Computed values

When Ti-site Nb in Al$_2$TiCl$_8$ [C2/c, No. 15] (1 in 4) is calculated with DFT-LDA, the net spin magnetisation per cell is 9 Bohr magnetons and the maximum local spin moment is 1.935 Bohr magnetons.
When La-site Hf in IrLaH$_6$ [R$\bar{3}$m, No. 166] (1 in 4) is calculated with PBEsol+SOC (remark: doubtful), the net spin magnetisation per cell is 0.485 Bohr magnetons, the maximum local spin moment is 0.217 Bohr magnetons and the max. abs. orbital moment on a single atom is 0.034 Bohr magnetons.
We ran r²SCAN on Bi-site Ti in BiLuO$_3$ [Pnma, No. 62] (12.5% Ti) and found that its net spin magnetisation per cell is 1 Bohr magnetons and its maximum local spin moment is 0.154 Bohr magnetons.
When Ge-site vanadium (6-fold site) in orthorhombic CaGe$_2$O$_5$ (1 in 8) is calculated with r²SCAN, the net spin magnetisation per cell is 1 Bohr magnetons and the maximum local spin moment is 0.848 Bohr magnetons.
When Mo-site Sc (site 4 of 5) in a sheet of Mo$_5$Se$_8$Te$_2$ (10% Sc) is calculated with HSE (remark: doubtful), the net spin magnetisation per cell is 0.000 Bohr magnetons and the maximum local spin moment is 0.003 Bohr magnetons.
When a neutral vacant Sb site in NiSbO$_2$ [C222$_1$, No. 20] (32-atom cell) is calculated with r2SCAN+rVV10, the net spin magnetisation per cell is 11 Bohr magnetons and the maximum local spin moment is 1.523 Bohr magnetons.
We ran HSE on a neutral Sr interstitial in Sr2Ag2NiO2Se2 [I4/mmm] (36-atom cell) (remark: doubtful: the run may have ended in a false, metastable or unconverged electronic or spin state) and found that its net spin magnetisation per cell is 2 Bohr magnetons and its maximum local spin moment is 1.180 Bohr magnetons.
We ran GGA-PBEsol on Ge-site Rh in pyrochlore indium germanate (1 in 8) and found that its net spin magnetisation per cell is 1 Bohr magnetons and its maximum local spin moment is 0.510 Bohr magnetons.
We ran r2SCAN+rVV10 on Co-site Ni in olivine-type cobalt(III) phosphate (12.5% Ni) (remark: not the ground state) and found that its net spin magnetisation per cell is 29 Bohr magnetons and its maximum local spin moment is 3.032 Bohr magnetons.
When a neutral vacant Sc site (site 2 of 2) in yttrium scandate [R3, No. 146] (30-atom cell) is calculated with GGA-PBEsol, the net spin magnetisation per cell is 3 Bohr magnetons and the maximum local spin moment is 0.638 Bohr magnetons.
We ran r²SCAN on Co substituting for Li (site 1 of 2) in Li2BeSiTe4 [I-4] (1 in 8) and found that its net spin magnetisation per cell is 1.999 Bohr magnetons and its maximum local spin moment is 1.918 Bohr magnetons.
When F-site O in lanthanum fluoride sulfide [Pnma, No. 62] (1 in 8) is calculated with GGA-PBEsol (remark: doubtful: the moment doesn't fit the electron count, so bands are partly filled on this k-mesh), the net spin magnetisation per cell is 0.655 Bohr magnetons and the maximum local spin moment is 0.145 Bohr magnetons.
When W-site Bi in wolframite-type magnesium tungsten oxide [P2/c, No. 13] (1 in 8) is calculated with DFT-LDA, the net spin magnetisation per cell is 0.999 Bohr magnetons and the maximum local spin moment is 0.223 Bohr magnetons.
We ran GGA-PBEsol on Y-site Ti (site 2 of 2) in ScY$_2$La$_3$O$_9$ [Cm, No. 8] (1 in 4) (remark: doubtful: the moment doesn't fit the electron count, so bands are partly filled on this k-mesh) and found that its net spin magnetisation per cell is 0.855 Bohr magnetons and its maximum local spin moment is 0.171 Bohr magnetons.
When a neutral vacant La site in double perovskite La$_2$MgGeO$_6$ (30-atom cell) is calculated with r²SCAN, the net spin magnetisation per cell is 3 Bohr magnetons and the maximum local spin moment is 0.549 Bohr magnetons.
When a neutral H interstitial in Ba2Sr7 [P-31m] (27-atom cell) is calculated with HISS (remark: doubtful: the cells may be in different spin or electronic states, so their differences needn't come from the stated change), the net spin magnetisation per cell is 1 Bohr magnetons and the maximum local spin moment is 0.115 Bohr magnetons.
When Ga-site Cd (next to 1 As and 3 P) in Ga$_3$P$_2$As [P6$_3$mc, No. 186] (1 in 24) is calculated with r²SCAN (remark: doubtful: the moment doesn't fit the electron count, so bands are partly filled on this k-mesh), the net spin magnetisation per cell is 0.552 Bohr magnetons and the maximum local spin moment is 0.060 Bohr magnetons.
When a neutral Nb-on-Te antisite in LiNbTe2 [P63/mmc] (32-atom cell) is calculated with DFT-LDA (remark: doubtful: the moment doesn't fit the electron count, so bands are partly filled on this k-mesh), the net spin magnetisation per cell is 0.790 Bohr magnetons and the maximum local spin moment is 0.325 Bohr magnetons.
We ran TASK on V substituting for Si (site 1 of 2) in SiO2 [C2/c] (16.7% V) and found that its net spin magnetisation per cell is 1 Bohr magnetons and its maximum local spin moment is 1.006 Bohr magnetons.
We ran r2SCAN+D3(BJ) on Ni-site Zn in CdI2-type nickel dioxide (16.7% Zn) and found that its net spin magnetisation per cell is 2 Bohr magnetons and its maximum local spin moment is 0.274 Bohr magnetons.
When a neutral Rh vacancy (site 3 of 4) in Mn2Rh9Cu [P4/mmm] (48-atom cell) is calculated with GGA-PBEsol (remark: doubtful), the net spin magnetisation per cell is 16.34 Bohr magnetons.
We ran TM on Cr substituting for Al (4-fold site) in rhombohedral Al4C3 [R-3m] (1 in 36) and found that its net spin magnetisation per cell is 3 Bohr magnetons and its maximum local spin moment is 2.331 Bohr magnetons.
When Ge-site Ti in inverse Heusler CoFe$_2$Ge (1 in 8) is calculated with GGA-PBEsol (remark: doubtful), the net spin magnetisation per cell is 39.54 Bohr magnetons.
We ran GGA-PBEsol on Sb substituting for Te (next to 4 Hg) in Hg3ZnSeTe3 [R3m] (1 in 12) (remark: doubtful: the moment doesn't fit the electron count, so bands are partly filled on this k-mesh) and found that its net spin magnetisation per cell is 0.606 Bohr magnetons and its maximum local spin moment is 0.076 Bohr magnetons.
When C-site Se in antifluorite dimagnesium carbide (1 in 16) is calculated with r²SCAN (remark: doubtful: the moment doesn't fit the electron count, so bands are partly filled on this k-mesh), the net spin magnetisation per cell is 0.816 Bohr magnetons and the maximum local spin moment is 0.006 Bohr magnetons.
We ran CAM-B3LYP on C substituting for N (site 1 of 8) in In2Ga3Al3N8 [R3m] (3.12% C) (remark: doubtful) and found that its net spin magnetisation per cell is 1 Bohr magnetons.
When Si-site Sb in magnesium orthosilicate [P$\bar{3}$m1, No. 164] (1 in 6) is calculated with AM05, the net spin magnetisation per cell is 0.999 Bohr magnetons and the maximum local spin moment is 0.219 Bohr magnetons.
We ran MS0 on O-site F (site 2 of 4) in TeSO$_4$ [Cc, No. 9] (1 in 16) and found that its net spin magnetisation per cell is 1 Bohr magnetons and its maximum local spin moment is 0.356 Bohr magnetons.
When Al-site Ru in orthorhombic perovskite scandium aluminate (1 in 8) is calculated with LAK, the net spin magnetisation per cell is 1 Bohr magnetons and the maximum local spin moment is 0.847 Bohr magnetons.
When V substituting for Zn in ilmenite-type ZnSnO3 [R-3] (25% V) is calculated with GGA-PBEsol (remark: doubtful: the moment doesn't fit the electron count, so bands are partly filled on this k-mesh), the net spin magnetisation per cell is 2.469 Bohr magnetons and the maximum local spin moment is 1.884 Bohr magnetons.
When vanadium-site Ta in H$_2$VO$_3$ [C2/c, No. 15] (12.5% Ta) is calculated with rVV10, the net spin magnetisation per cell is 8 Bohr magnetons and the maximum local spin moment is 0.988 Bohr magnetons.
When a neutral vacant Bi site (site 1 of 4) in Bi$_4$Sb$_2$Se$_3$Te$_6$ [P3m1, No. 156] (45-atom cell) is calculated with DFT-LDA (remark: doubtful), the net spin magnetisation per cell is 0.000 Bohr magnetons and the maximum local spin moment is 0.000 Bohr magnetons.